We ran r²SCAN on the (010) surface of MgZn3S4 (space group Cm) (9.6 Å film) and found that its electron affinity is 3.13 eV.

We ran TM on Ge-site P (P(Ge)) (site 3 of 6) in Sn2SiGe3 (space group P1, no. 1) (1 out of 12) and found that its calculated gap between filled and empty levels is 0.000 eV.